First-principles data

Crystal; Case; Method; Remark; Defect level (+2/+1) above E_V of germanium [eV]; Depth of the (+2/+1) transition level below the Ge conduction band edge [eV]; ε(+2/+1) − E_VBM, a-GeO₂ [eV]; Trap depth below the conduction band of amorphous GeO₂, +2/+1 transition [eV]
V_O defect in the interface region of GeO₂ on Ge(111); 3.0 Å from interface 1 in a-GeO₂, coordinated by 2 Ge; HSE06 hybrid DFT; "one site in one model; a metastable level; not converged with the cell's size; this method missed its lab check"; 0.04; 0.63; 3.42; 1.76